DFT results

Crystal & Space group & Case & Method & Result \\
\hline
WV2P3 & P-62c & - & LAK & E_f -0.7 eV/atom \\
vacancy-ordered double perovskite PdCs2Br6 & Fm-3m & - & WC & cell volume per atom 33 A^3/atom \\
YLa3O6 & Pm & (001) plane strained biaxially by -1.5% & PBEsol & computed E_g 3.6 eV \\
SnSi4C3Ge2 & R3m & at 6 GPa & LDA & cell volume per atom 14 A^3/atom \\